Computed values

FeLiP2O7 (space group #4), -3% uniaxial strain along [001] by PBE (remark: not the ground state) => longest P–X distance (X = first-shell neighbor) 1.621 angstrom, average transverse strain 1.126 %
ordered AlP0.75As0.25 (space group #38), +1.2% uniaxial strain along [010] by r2SCAN => longest P–X distance (X = first-shell neighbor) 2.403 angstrom, average transverse strain -0.299 %
ordered Ta0.5Nb0.5P (space group #44), -1.6% biaxial strain in the (001) plane by PBE => longest P–X distance (X = first-shell neighbor) 2.530 angstrom, out-of-plane strain ε_⊥ for the (001) orientation 1.628 %
GaAl3P2As2 (space group Pm), +1.6% uniaxial strain along [001] by PBEsol => longest P–X distance (X = first-shell neighbor) 2.398 angstrom, average transverse strain -0.397 %
In3PAsSb (space group #8), -1.2% biaxial strain in the (001) plane by PBE => longest P–X distance (X = first-shell neighbor) 2.626 angstrom, out-of-plane strain ε_⊥ for the (001) orientation 1.055 %
SnPSe3 (space group #14), -3% uniaxial strain along [100] by PBE => longest P–X distance (X = first-shell neighbor) 2.256 angstrom, average transverse strain 0.941 %
Mn2PCl (space group #8), +1.2% biaxial strain in the (001) plane by PBEsol => longest P–X distance (X = first-shell neighbor) 2.313 angstrom, out-of-plane strain ε_⊥ for the (001) orientation -0.150 %
Al6P2As3Sb (space group #8), +1.6% uniaxial strain along [001] by PBE => longest P–X distance (X = first-shell neighbor) 2.431 angstrom, average transverse strain -0.292 %
Ga6Al2NP7 (space group Pm), +0.8% biaxial strain in the (100) plane by PBE => longest P–X distance (X = first-shell neighbor) 2.448 angstrom, out-of-plane strain ε_⊥ for the (100) orientation -0.472 %
Ni3Ru3P4 (space group #25) by PBE => longest P–X distance (X = first-shell neighbor) 2.590 angstrom
CuMgP (space group #62), +2% biaxial strain in the (100) plane by PBEsol => longest P–X distance (X = first-shell neighbor) 2.774 angstrom, out-of-plane strain ε_⊥ for the (100) orientation -1.090 %
AlIn5PSb5 (space group #8), -1% uniaxial strain along [100] by LDA => longest P–X distance (X = first-shell neighbor) 2.619 angstrom, average transverse strain 0.355 %
ordered In0.25Al0.5Ga0.25P0.25As0.75 (space group #6), +1% biaxial strain in the (001) plane by PBEsol => longest P–X distance (X = first-shell neighbor) 2.551 angstrom, out-of-plane strain ε_⊥ for the (001) orientation -0.582 %
PbAu2P2 (space group #63), +1.5% biaxial strain in the (010) plane by PBE => longest P–X distance (X = first-shell neighbor) 2.378 angstrom, out-of-plane strain ε_⊥ for the (010) orientation -0.725 %
Mg2Zn2Si4P3N5 (space group P1), -1% uniaxial strain along [100] by PBE => longest P–X distance (X = first-shell neighbor) 2.418 angstrom, average transverse strain 0.283 %
AlSbP2Br2 (space group #10), at 1 GPa by PBEsol => longest P–X distance (X = first-shell neighbor) 2.116 angstrom, volumetric change -2.345 %
In5P2Sb3 (space group Imm2), +2% uniaxial strain along [010] by r2SCAN => longest P–X distance (X = first-shell neighbor) 2.626 angstrom, average transverse strain -0.519 %
ordered Ga0.2Al0.8P0.6As0.4 (space group #44), +2% biaxial strain in the (001) plane by PBE => longest P–X distance (X = first-shell neighbor) 2.423 angstrom, out-of-plane strain ε_⊥ for the (001) orientation -1.909 %
FeNiBP (space group Pm), at 4 GPa by PBEsol => longest P–X distance (X = first-shell neighbor) 2.334 angstrom, volumetric change -1.593 %
ordered In0.8Ga0.2P (space group #44), -1.2% uniaxial strain along [001] by r2SCAN => longest P–X distance (X = first-shell neighbor) 2.555 angstrom, average transverse strain 0.417 %
monoclinic WP2, -0.8% uniaxial strain along [010] by PBEsol => longest P–X distance (X = first-shell neighbor) 2.781 angstrom, average transverse strain 0.155 %
B6N5P (space group #8), -2.4% biaxial strain in the (001) plane by PBE => longest P–X distance (X = first-shell neighbor) 1.831 angstrom, out-of-plane strain ε_⊥ for the (001) orientation 1.056 %
Nb2AsP (space group Imm2) by PBE => longest P–X distance (X = first-shell neighbor) 2.572 angstrom
Sc5Al2P7 (space group C2/m), -1% biaxial strain in the (010) plane by r2SCAN => longest P–X distance (X = first-shell neighbor) 2.655 angstrom, out-of-plane strain ε_⊥ for the (010) orientation 0.437 %